Computed values

r2SCAN meta-GGA run on MgB12H9 (space group No. 1) finished: mean atomic volume = 12 Å3/atom